Calculated properties

crystal; method; remark; migration energy of the S interstitial or interstitialcy along [22-1] [eV]
bcc Mo Σ9 (114)[1-10] symmetric tilt grain boundary, S diffusion; DFT (r2SCAN); "this method missed its lab check; may depend on the cell's width"; 3.12